Simulation summary

* monoclinic hafnium(IV) oxide (P21/c, no. 14), (N_i + Ti_Hf) complex, net magnetization 0 μB (q = -1), 1 μB (q = -2), metastable geometry for q = -2: HISS (remark: one charge is never the lowest (negative U); one vibration describes it poorly; the host also self-traps holes; such values missed their lab check) 0 K emission peak width (FWHM) for capture of a VBM hole by the -2 charge state 0.44 eV